## a-SiO2 (4.1 OH/nm²), MoO2Cl2 adsorbed on a full inhibitor layer of aniline (bound by aniline + OH* → C6H6N* + H2O; 3.4 per nm²), 1.45 nm² cell
HSE06-D3(BJ)//r2SCAN+rVV10 results
remark: not checked against measurements; one patch of a glass that a learned potential made; the slab has a lower form
non-dissociative adsorption energy (negative if bound): -0.70 eV

## bare Ru(0001), bis(ethylcyclopentadienyl)ruthenium adsorbed on a full inhibitor layer of acetic acid (bound by AcOH → C2H3O2* + ½ H2; 7.6 per nm²), less one molecule per cell,, 1.57 nm² cell
r2SCAN+rVV10 results
remark: not checked against measurements
non-dissociative adsorption energy (negative if bound): -0.65 eV

## bare C54 TiSi2(001) surface, MoO2Cl2 adsorbed on a full inhibitor layer of ethanol (bound by EtOH → C2H5O* + H*; 5.1 per nm²), 1.57 nm² cell
r2SCAN+rVV10 results
remark: not checked against measurements; it binds more strongly between the inhibitors; the slab has a lower form
non-dissociative adsorption energy (negative if bound): -0.56 eV

## pristine Mo(110), MoO2Cl2 adsorbed on a full inhibitor layer of butanal (bound by butanal → C4H7O* + ½ H2; 5.9 per nm²), 1.54 nm² cell
r2SCAN+rVV10 results
remark: not checked against measurements; it binds more strongly between the inhibitors; the adsorbed precursor is ionized, so this holds only at about one per cell
non-dissociative adsorption energy (negative if bound): -0.73 eV